First-principles data

At the hybrid DFT (HSE06) level, vanadium (V, which isn't a vacancy) on Ti's site in anatase TiO2 [I41/amd] (charge -1, spin 1, about C2v symmetry, nucleus: Ti with 6 O at 1.88 to 1.99 Å, 3.75 Å from the atom with the most spin, mean of 2 alike) (remark: hardly checked against measurements for such a metal) shows a principal ⁴⁷Ti hyperfine value (smallest in size) of 0.57 MHz, a principal ⁴⁷Ti hyperfine value (middle in size) of 0.60 MHz, a principal ⁴⁷Ti hyperfine value (largest in size) of 1.01 MHz and a core-polarization part of the isotropic ⁴⁷Ti hyperfine coupling of 0.40 MHz.
At the PBEsol at r2SCAN's lattice level, a pair made of oxygen replacing carbon and a carbon-on-silicon antisite defect in zinc blende silicon carbide (3C polytype, charge +2, C3v symmetry) shows a mean distance from C to 3 C neighbours (for the defect's C) of 1.517 Å and a mean distance from O to 3 Si neighbours (for the defect's O) of 1.846 Å.
At the LAK on r2SCAN geometries level, an O atom (bonded to 4 Zn; 3.46 Å from the defect) at interstitial H (charge -1; as H on metal; nearest metals Zn at 1.6 Å, Ga at 2.2 Å, Ga at 2.6 Å, Ga at 3.0 Å and Zn at 3.1 Å) in In-Ga-Zn oxide (amorphous, 1:1:4 metal atomic ratio) (remark: such values missed their lab check; a learned potential made the glass; usually not the lowest form at this charge; includes a lasting rearrangement of the glass) shows a quadrupole coupling C_Q of ¹⁷O of 1.35 MHz.
At the r2SCAN ΔSCF on r2SCAN+rVV10 geometries level, a surface Hf atom (bonded to 7 O, and to O of the adsorbate; 2.3 Å below the adsorbate-free surface's top heavy atom) beside adsorbed atomic O on hydroxylated monoclinic HfO2(-111), with 2.3 terminal OH, 2.3 bridging OH and 2.3 H2O per nm² (coverage 0.76 per nm²) (remark: its lab check passed, but had no case like this; less sure for a transition metal in a compound) shows a core-level Hf 4f7/2 binding-energy shift (relative to the substrate's own line) of 0.28 eV, an initial-state part of the Hf 4f7/2 shift (relative to the substrate's own line) of 0.18 eV and a final-state (screening) part of the Hf 4f7/2 shift (relative to the substrate's own line) of 0.10 eV.
According to HSE06 on r2SCAN+rVV10 geometries, perovskite SrZrO3 with 2 La substituting for Sr and 1 Sr vacancy per 8 formula units (lowest arrangement found, stress-free, space group Pm) (remark: not checked against measurements) has a calculated band gap of 5.40 eV.
At the r2SCAN+rVV10 level, a top Sc atom (originally bonded to 5 F) carrying 1 CF3COO (the surface has 1 F fewer) on fivefold site on the (100) surface of ScF3 (1.62 nm² cell) (remark: includes a rearrangement of the surface) shows a Bader charge of the Sc atom of 2.28 e, a total Bader charge of the ligands of -0.73 e, an outward displacement of the Sc atom of 0.06 Å, a length of the Sc atom's shortest bond to the surface of 2.00 Å and a number of the Sc atom's remaining bonds to the surface of 5.
At the ωB97M-V/C-PCM//B3LYP-D4 level, the aqueous oxidation of the Si-Si bond of SiF3-SiH2PH2 (a cluster model of phosphorus-doped silicon) by H2O2 (3 further explicit waters, etchant at 1 mol/L, multistep oxidation) (remark: this method missed its lab check; the change with temperature is unreliable) shows a log10 of the Eyring rate per bond in s⁻¹ (80 °C, 1 mol/L of etchant) of 1.4.
According to DFT (r2SCAN), an O atom (bonded to 2 In and 1 Ga; 2.62 Å from the defect) at interstitial H (charge -1; as a hydroxyl; nearest metals Ga at 2.3 Å, In at 2.5 Å, Ga at 2.5 Å, In at 2.6 Å and In at 2.9 Å) in In-Ga-Zn oxide (amorphous, 3:2:1 metal atomic ratio) (remark: such values missed their lab check; a learned potential made the glass; metals trap two of the electrons, and in HSE06 such forms are almost never as stable as charge +1; includes a lasting rearrangement of the glass) has a quadrupole coupling C_Q of ¹⁷O of 4.95 MHz and a field-gradient asymmetry η of 0.54.
According to HSE06//r2SCAN+rVV10, the removal of one surface atom as NH3(g) on H-covered GaN(10-10) at a coverage of 8.1 H atoms/nm², starting from the clean surface (0.99 nm² cell) (remark: not checked against measurements; an upper bound) has a removal energy (at the easiest site found, with any ligands taken from the surface) of 3.63 eV.
At the transition-state theory on r2SCAN+rVV10 level, the reaction N-Ta(NMe2)4* + NH3 + NH3 → N-Ta(NH2)(NMe2)3* + HNMe2 + NH3 (co-reactant's ligand exchange; following N-H* + Ta(NMe2)5 → N-Ta(NMe2)4* + HNMe2; the grafted Ta is bonded to one NH of the surface) on β-Si3N4(0001) with 6.0 NH2 and 6.0 NH per nm² (1.50 nm² cell) (remark: this method missed its lab check on barriers) shows a log10 of the rate constant of crossing the barrier in s⁻¹ (from the adsorbed state, 100 °C) of -0.7, a log10 of the rate constant of crossing the barrier in s⁻¹ (from the adsorbed state, 200 °C) of 1.5, a log10 of the rate constant of crossing the barrier in s⁻¹ (from the adsorbed state, 300 °C) of 2.9 and a log10 of the rate constant of crossing the barrier in s⁻¹ (from the adsorbed state, 400 °C) of 3.9.
According to RPBE-D3//r2SCAN+rVV10, NF3 adsorbed on a freestanding MoS2 monolayer with one S vacancy per 16 top-layer S sites (coverage 0.72 per nm², reacted: split into NF2 (unbound) and F (on Mo), 1 F-N bond opened) (remark: not checked against measurements; other products may be lower) has a reactive adsorption energy from the gas (negative if exothermic) of -1.49 eV.
At the r2SCAN-D4/SMD//B3LYP-D4 level, the aqueous cleavage of the Si-O bond of SiF3-OSO2OH (a cluster model of SiO2 in sulfuric acid) by HF (3 further explicit waters, etchant at 1 mol/L, associative path) (remark: this method missed its lab check) shows a Gibbs energy of the intermediate relative to the separated reactants (adduct, 25 °C) of -69.5 kJ/mol and a Gibbs energy of the product complex relative to the separated reactants (25 °C) of -65.6 kJ/mol.